At the PET-OMAD-S (machine-learned potential) level, hexagonal LuMg$_{6}$Sc (P$\bar{6}$m2, hexagonal) shows a lowest Γ-point phonon frequency excluding acoustic modes (imaginary reported as negative) of 75.53 1/cm.

At the MACE-MPA-0 (machine-learned potential) level, cubic CuO$_{6}$Pb$_{2}$Te (Fm$\bar{3}$m, cubic) (remark: doubtful: it relaxed to a cell whose proportions differ from the given one's by over 8%) shows a lowest Γ-point phonon frequency excluding acoustic modes (imaginary reported as negative) of -170.0 1/cm.

According to GFN1-xTB (tight binding), wurtzite indium monophosphide (+1.5% [0001] uniaxial strain) has a lowest Γ-point phonon frequency excluding acoustic modes (imaginary reported as negative) of 47.86 1/cm.

At the PBE+D3 level, A-type Lu2O3 (P-3m1) (-0.75% biaxial strain in the (0001) plane) shows a lowest Γ-point phonon frequency excluding acoustic modes (imaginary reported as negative) of 99.60 1/cm.

At the EAM (force field) level, hexagonal AlCu (P$\bar{6}$m2, hexagonal) (+0.8% biaxial strain parallel to (0001)) (remark: doubtful: it relaxed to a cell whose proportions differ from the given one's by over 8%) shows a lowest Γ-point phonon frequency excluding acoustic modes (imaginary reported as negative) of 121.1 1/cm.

At the SevenNet-l3i5 (machine-learned potential) level, orthorhombic BiVO$_{4}$ (bismuth vanadium tetraoxide) (Cmmm, orthorhombic) (at the lattice parameters of BiNbO$_{4}$) shows a lowest Γ-point phonon frequency excluding acoustic modes (imaginary reported as negative) of -268.3 1/cm.

According to MACE-MPA-0 (machine-learned potential), Ba2SbTaO6 (P4/mmm) has a lowest Γ-point phonon frequency excluding acoustic modes (imaginary reported as negative) of -150.0 1/cm.

At the DFT-LDA level, monoclinic S$_{4}$SiSn (C2, monoclinic) shows a lowest Γ-point phonon frequency excluding acoustic modes (imaginary reported as negative) of -54.90 1/cm.

At the MACE-MPA-0+D3(BJ) (machine-learned potential) level, rhombohedral Al$_{2}$GaInO$_{6}$ (R3, rhombohedral) shows a lowest Γ-point phonon frequency excluding acoustic modes (imaginary reported as negative) of 154.0 1/cm.

According to PET-MAD-S 1.6 (machine-learned potential), C54 titanium disilicide (pressurized to 3 GPa) has a lowest Γ-point phonon frequency excluding acoustic modes (imaginary reported as negative) of 203.9 1/cm.

According to SevenNet-0 (machine-learned potential), SnSi3 (R3m) has a lowest Γ-point phonon frequency excluding acoustic modes (imaginary reported as negative) of 93.21 1/cm.

According to Stillinger-Weber (force field), rhombohedral Cd$_{2}$SeTe (R3m, rhombohedral) (-1.5% biaxial strain parallel to (0001)) has a lowest Γ-point phonon frequency excluding acoustic modes (imaginary reported as negative) of 62.75 1/cm.

At the MACE-MPA-0 (machine-learned potential) level, orthorhombic AsMg$_{3}$P (Cmme, orthorhombic) shows a lowest Γ-point phonon frequency excluding acoustic modes (imaginary reported as negative) of -70.25 1/cm.

According to MACE-MPA-0 (machine-learned potential), Nb2CGa MAX phase (P63/mmc) has a lowest Γ-point phonon frequency excluding acoustic modes (imaginary reported as negative) of 79.13 1/cm.

According to PET-MAD-S 1.6 (machine-learned potential), CsRbH2 (R-3m) has a lowest Γ-point phonon frequency excluding acoustic modes (imaginary reported as negative) of 51.46 1/cm.

At the PET-OMat-S (machine-learned potential) level, Sc3YGaN5 (Cm) shows a lowest Γ-point phonon frequency excluding acoustic modes (imaginary reported as negative) of 92.10 1/cm.